Calculated properties

According to r2SCAN+rVV10, MoOCl4 on an initially clean (110) surface of NiAl (1.08 intact molecules per nm²) (remark: this method missed its lab check; at best metastable, as a reacted form is lower in r2SCAN+rVV10) has an energy of adsorption, negative when adsorption is favorable of -3.22 eV.

At the RPBE-D3//r2SCAN+rVV10 level, HfCp2Me2 adsorbed on bare monoclinic WO3(001) (coverage 0.92 per nm², intact) (remark: not checked against measurements; at best metastable, as a reacted form is lower in r2SCAN+rVV10) shows an energy of adsorption, negative when adsorption is favorable of -1.09 eV.

At the RPBE//rev-vdW-DF2 level, MoF6 adsorbed on Mo(110) already carrying 5.3 CH3 adsorbates per square nanometre (slab area 1.12 × 10⁻¹⁴ cm² per cell) (remark: the same calculation in rev-vdW-DF2 missed its lab check on clean surfaces) shows an Ead (negative = bound) of -0.93 eV.

At the ωB97M-V//r2SCAN+rVV10 level, V(NMe2)4 adsorbed on α-cristobalite SiO2(101) with 4.9 single silanols per nm² (0.61 intact molecules per nm²) (remark: the same calculation in r2SCAN+rVV10 missed its lab check; at best metastable, as a reacted form is lower in r2SCAN+rVV10) shows an energy of adsorption, negative when adsorption is favorable of -0.93 eV.

According to rev-vdW-DF2//r2SCAN+rVV10, CO2 at the mono-H-terminated Si(111) surface, one H per topmost Si (0.87 intact molecules per nm²) (remark: not checked against measurements) has an energy of adsorption, negative when adsorption is favorable of -0.13 eV.

At the r2SCAN+rVV10//rev-vdW-DF2 level, AlI3 on Al-terminated Al3Ta(110) (remark: the same calculation in rev-vdW-DF2 missed its lab check) shows an Ead (negative = bound) of -2.75 eV and a formation energy with Al(s), HI(g) and H2(g) as reference states of -5.58 eV.

According to ωB97M-V//r2SCAN+rVV10, aniline adsorbed on bare wurtzite ZnO(10-10) (0.75 intact molecules per nm²) has an energy of adsorption, negative when adsorption is favorable of -1.92 eV.

According to RPBE//rev-vdW-DF2, H2 adsorbed on Ir(111) already carrying 6.8 I adatoms per square nanometre (slab area 1.03 × 10⁻¹⁴ cm² per cell) (remark: the same calculation in rev-vdW-DF2 missed its lab check on clean surfaces; an adsorbed state may be short-lived) has an Ead (negative = bound) of 0.02 eV and a ΔΔE_ads vs. clean surface (positive = weaker binding) of -0.01 eV.

At the r2SCAN+rVV10//rev-vdW-DF2 level, Ru(CH2CHCHCH2)(PhEt) adsorbed on Ru(0001) precovered with 0.6 PhEt per nm² (1.59 nm² cell, PhEt: ethylbenzene) (remark: the same calculation in rev-vdW-DF2 missed its lab check on clean surfaces) shows an Ead (negative = bound) of -3.27 eV and a ΔΔE_ads vs. clean surface (positive = weaker binding) of 0.65 eV.

According to rev-vdW-DF2, adsorbed cyclo[C(CH2CH3)(SiCl3)CHCHCHCH] on the Si-terminated IrSi(011) surface (axes b < a < c) (remark: this method missed its lab check) has an Ead (negative = bound) of -1.86 eV and a formation energy relative to CH4(g), SiH4(g), HCl(g) and H2(g) of 2.79 eV.

According to rev-vdW-DF2, CH3C(CH2)NH2 adsorbed on Si-terminated CoSi2(111) (remark: this method missed its lab check) has an Ead (negative = bound) of -1.17 eV and a formation energy w.r.t. CH4(g) + NH3(g) + H2(g) of 2.07 eV.

At the ωB97M-V//r2SCAN+rVV10 level, BCl3 adsorbate on a hydroxylated monoclinic HfO2(001) surface with a bridging OH coverage of 7.6 per nm² (0.95 intact molecules per nm²) (remark: not checked against measurements) shows an energy of adsorption, negative when adsorption is favorable of -2.11 eV.